Computed values

## amorphous InGaZnO₄ cooled from the melt at 3 K/ps, In atom (with a share of the trapped electrons; neighbours O at 2.19, 2.31, 2.32 and 2.33 Å; nearest metal In at 2.95 Å; 4.58 Å from the defect) at interstitial H (charge -1; as a hydroxyl; nearest metals In at 2.5 Å, Zn at 2.6 Å, In at 2.6 Å, Ga at 2.8 Å and Zn at 2.8 Å)
r2SCAN results
remark: such values missed their lab check, which had only other elements; a learned potential made the glass; it may ionize in a larger cell; metals trap two of the electrons, and in HSE06 such forms are almost never as stable as charge +1; the sign means little, as η is near 1
quadrupole coupling C_Q of ¹¹⁵In: 336 MHz
field-gradient asymmetry η: 0.89